Calculated properties

## GaAl2N3 (Cm)
r2SCAN with the gap of HSE06, with independent particles results
film's extinction coefficient k at 365 nm: 0.00
film's refractive index n at 365 nm: 2.18

## PdAg4 (C2/m)
r2SCAN, with independent particles results
film's extinction coefficient k at 365 nm: 2.12
film's refractive index n at 365 nm: 1.24

## AcHf2N3 (Immm)
r2SCAN, with independent particles results
film's extinction coefficient k at 365 nm: 1.13
film's refractive index n at 365 nm: 2.27

## NaSrHg (I4/mmm)
r2SCAN+rVV10, with independent particles results
film's extinction coefficient k at 365 nm: 1.73
film's refractive index n at 365 nm: 0.37

## La2Pt3Ge (Pmm2)
r2SCAN, with independent particles results
film's extinction coefficient k at 365 nm: 2.36
film's refractive index n at 365 nm: 2.55

## ScInTe3 (R3m)
r2SCAN with the gap of HSE06, with independent particles results
film's extinction coefficient k at 365 nm: 2.02
film's refractive index n at 365 nm: 3.10

## Ho6ZnSe4 (Cmcm)
r2SCAN, with independent particles results
film's extinction coefficient k at 365 nm: 1.33
film's refractive index n at 365 nm: 1.94

## Bi2FeO6 (P312)
r2SCAN+U, with independent particles results
film's extinction coefficient k at 365 nm: 1.07
film's refractive index n at 365 nm: 2.48

## Sc3Cu4Ge4 (Immm)
r2SCAN, with independent particles results
film's extinction coefficient k at 365 nm: 2.78
film's refractive index n at 365 nm: 2.61

## Zr2MoRu (Fm-3m)
r2SCAN, with independent particles results
film's extinction coefficient k at 365 nm: 3.31
film's refractive index n at 365 nm: 3.12

## tetragonal CoSe (P4/nmm)
r2SCAN, with independent particles results
film's extinction coefficient k at 365 nm: 1.58
film's refractive index n at 365 nm: 1.96

## Ca3IrO6 (P21/c)
r2SCAN with the gap of HSE06, with independent particles results
film's extinction coefficient k at 365 nm: 0.77
film's refractive index n at 365 nm: 2.83

## Heusler Co2MnSi (Fm-3m)
r2SCAN, with independent particles results
film's extinction coefficient k at 365 nm: 3.71
film's refractive index n at 365 nm: 3.52

## LiTi3O6 (C2/m)
r2SCAN, with independent particles results
film's extinction coefficient k at 365 nm: 0.12
film's refractive index n at 365 nm: 2.54

## BaSrMo2O6 (Fm-3m)
r2SCAN, with independent particles results
film's extinction coefficient k at 365 nm: 0.08
film's refractive index n at 365 nm: 1.86

## Zr3AlN (Cmcm)
r2SCAN, with independent particles results
film's extinction coefficient k at 365 nm: 2.37
film's refractive index n at 365 nm: 2.51

## Nb3B3C (Cmcm)
r2SCAN, with independent particles results
film's extinction coefficient k at 365 nm: 2.59
film's refractive index n at 365 nm: 2.42

## Ti2CO (I41/amd)
r2SCAN, with independent particles results
film's extinction coefficient k at 365 nm: 1.07
film's refractive index n at 365 nm: 2.55

## Ba3Cr2MoO9 (P63/mmc)
r2SCAN with the gap of HSE06, with independent particles results
film's extinction coefficient k at 365 nm: 1.37
film's refractive index n at 365 nm: 1.43

## rock-salt LaN (Fm-3m)
r2SCAN with the gap of HSE06, with independent particles results
film's extinction coefficient k at 365 nm: 0.71
film's refractive index n at 365 nm: 2.48

## MgAl2GeN4 (I-42m)
r2SCAN with the gap of HSE06, with independent particles results
film's extinction coefficient k at 365 nm: 0.00
film's refractive index n at 365 nm: 2.19

## Sm6OsO12 (R-3)
r2SCAN with the gap of HSE06, with independent particles results
film's extinction coefficient k at 365 nm: 0.35
film's refractive index n at 365 nm: 2.42

## Ca2V3O8 (C2/m)
r2SCAN+U with the gap of HSE06, with independent particles results
film's extinction coefficient k at 365 nm: 0.33
film's refractive index n at 365 nm: 2.20

## anti-ThCr2Si2-type Er2BiO2
r2SCAN, with independent particles results
film's extinction coefficient k at 365 nm: 0.69
film's refractive index n at 365 nm: 2.85